According to r²SCAN+rVV10//rev-vdW-DF2, Ru(acac)2(CO)2 adsorbed on Ru(10-15) precovered with 5.9 O per nm² (1.69 nm² cell, acac: acetylacetonate) (remark: the same calculation in rev-vdW-DF2 missed its lab check on clean surfaces; the layer rearranges into a higher form than its reference, and a lower one may exist; an adsorbed state may be short-lived; the search may have missed a lower arrangement of the layer) has a ΔE_ads relative to the clean surface (positive = weaker adsorption) of 1.67 eV.